Calculated properties

Calculations on the gas-phase dissociation W(CO)5(NMe3) → W(CO)4(NMe3) + CO with B2GP-PLYP-D3(BJ)//ωB97X-D3(BJ) (remark: not checked against measurements) yield a D_0 of 1.80 eV.